First-principles data

Task: estimate the ωB97M-V//r2SCAN+rVV10 result for HfCp2Me2 adsorbed on amorphous SiO2 with 2.1 OSiMe3 and 2.1 OH per nm² (adsorbed without dissociation, 0.69/nm²) (remark: not checked against measurements; one small patch, and a learned potential made the glass; the surface is metastable, as it has a lower form).
Answer: adsorption energy (negative if bound) -0.96 eV

Q: What does rev-vdW-DF2 with HSE06 band edges give for H on the O site (H_O) in ordered Hf0.5Zr0.5O2 (P2_1, No. 4) (ordered alloy, Wyckoff position 2a, neighbors: 2 Zr + 1 Hf + 1 O, mean distance 2.21 Å, elemental reservoirs) (remark: not checked against measurements)?
A: The E_form (EF at midgap) is 4.05 eV and the favoured charge state with the Fermi energy at the middle of the band gap is 1 e.

Q: What does r2SCAN+rVV10 give for one molecule of CH4 on a freestanding graphene monolayer missing one six-membered ring, with one hydrogen atom on each of the 6 pore-edge atoms (remark: r2SCAN+rVV10 missed its lab check on the few such cases measured)?
A: The permeation transition-state energy relative to the gas phase is 2.75 eV, the ΔE_ads in the physisorption well (negative when bound) is -0.173 eV and the permeation barrier from the physisorbed state is 2.92 eV.

Task: estimate the LAK on r2SCAN geometries result for a Zn atom (bonded to 4 O; 2.60 Å from the defect) at interstitial H (charge +1; as a hydroxyl; nearest metals Ga at 2.4 Å, In at 2.5 Å, Ga at 2.5 Å, Zn at 2.6 Å and Ga at 2.9 Å) in amorphous In-Ga-Zn oxide (In:Ga:Zn = 2:2:1) (remark: such values missed their lab check; a learned potential made the glass).
Answer: ⁶⁷Zn C_Q 15.2 MHz